{"formula": "β-Si3N4", "sg": "P63/m", "case": "Pb on Si's site, neutral, 1e20 defects/cm³, 300 K, relaxation-time approximation", "xc": "HSE06 (partly with r2SCAN force constants) + T-matrix and Boltzmann transport", "remark": "the same calculation in r2SCAN missed its lab check; this method makes the pure crystal's conductivity far too high", "phonon frequency (below which 50% of the heat is carried) [THz]": 5.9, "phonon mean free path (below which 50% of the heat is carried) [nm]": 39}
{"formula": "zinc-blende GaP", "sg": "F-43m", "case": "interstitial Al, charge +1, no free-carrier scattering, 1e20 defects/cm³, 300 K, relaxation-time approximation", "xc": "HSE06 (partly with r2SCAN force constants) + T-matrix and Boltzmann transport", "remark": "the same calculation in r2SCAN missed its lab check on dopants that give free carriers; the defect's scattering is probably a little low; may not be converged in the phonon mesh", "phonon frequency (below which 50% of the heat is carried) [THz]": 1.2, "phonon mean free path (below which 50% of the heat is carried) [nm]": 850}
{"formula": "4H-SiC", "sg": "P63mc", "case": "interstitial Co, 4H polytype, charge +1, 2 unpaired electrons, no free-carrier scattering, 1e20 defects/cm³, 300 K, relaxation-time approximation", "xc": "HSE06 (partly with r2SCAN force constants) + T-matrix and Boltzmann transport", "remark": "the same calculation in r2SCAN missed its lab check on dopants that give free carriers; the defect's scattering is probably a little low; leaves out scattering by the defect's spin or reorientation", "phonon frequency (below which 50% of the heat is carried) [THz]": 2.6, "phonon mean free path (below which 50% of the heat is carried) [nm]": 1500}